Simulation summary

Within MS2, Li2HgI4 [I-4] is found to have a mean electron effective mass of 0.51 electron masses.
In experiments on SiO2 (amorphous), the electron mass is 0.5 m_e (film, tunnelling effective mass, thermally grown thin oxide, Fowler-Nordheim tunnelling). Within GLLB-SC, SiO2 [Ama2] is found to have a mean electron effective mass of 0.60 electron masses.
orthorhombic ordered Mo0.75W0.25S2 [Imm2, no. 44] (under uniaxial strain of -0.75% in the [001] direction) was studied in PBE+D3(BJ) (remark: doubtful), where its mean electron effective mass equals 0.56 electron masses.
orthorhombic Na2MnCl4 [Pbam, no. 55] ([001] axis strained by +3%, remaining dimensions unchanged) was studied in DFT (PBE) (remark: doubtful), where its mean electron effective mass equals 3.07 electron masses.
Within DFT (PBEsol), monoclinic HfSi3O8 [C2, no. 5] (under 9 GPa pressure) is found to have a mean electron effective mass of 2.07 electron masses.
Within SCAN, trigonal GaAlAsSb [P3m1, no. 156] (+2% biaxial (0001) strain at constant perpendicular cell length) is found to have a mean electron effective mass of 0.18 electron masses.
Measurements on WO3 (P21/c) find an electron mass of 0.9 m_e (298 K, approximate value). Within DFT (PBE), tetragonal tungsten(VI) oxide [P4/nmm, no. 129] (remark: doubtful) is found to have a mean electron effective mass of 0.25 electron masses.
Within DFT (PBEsol), orthorhombic Ba2TiSnO6 [Pmm2, no. 25] (under uniaxial strain of +0.8% in the [001] direction) is found to have a mean electron effective mass of 0.36 electron masses.
rhombohedral NaY2FeO6 [R-3, no. 148] ([0001] axis strained by +3%, remaining dimensions unchanged) was studied in DFT (PBEsol), where its mean electron effective mass equals 1.66 electron masses.
Within DFT (LDA), cubic perovskite SZO (under 5 GPa pressure) is found to have a mean electron effective mass of 0.46 electron masses.
Ba2OSe [P3m1] was studied in DFT (PBE), where its mean electron effective mass equals 0.37 electron masses.
Within DFT (PBEsol), rhombohedral ScAl2InO6 [R3, no. 146] is found to have a mean electron effective mass of 0.41 electron masses.